Task: estimate the r2SCAN+rVV10 result for Ba₃Sc₂WO₉ [P3̄m1, #164].
Answer: net magnetization 0.0 μB per atom